When ordered AlAs0.5P0.5 (P4/mmm) is calculated with rSCAN, the atomic volume is 17.1 Å^3/atom.

We ran PBE+D3(BJ) on Ti substituting for Zr in ZrBr3 (P63/mcm) (25% Ti) and found that its lattice parameter a is 6.680 Å, its lattice parameter c is 6.137 Å, its average of the 6 shortest interatomic distances from the doping site is 2.618 Å and its atomic volume change ΔΩ/Ω0 is -1.346 %.

When a nanosheet of In2Ga4SeS5 (Cm) (1 ML) is calculated with PBEsol+D3(BJ) (remark: doubtful), the IP is 6.02 eV.

When Bi substituting for Pt in SnPtSe4 (P-3m1) (1 in 4) is calculated with MACE-MPA-0 (machine-learned potential) (remark: doubtful: it includes the strain energy of another functional's geometry), the substitution energy E_sub is 1.04 eV.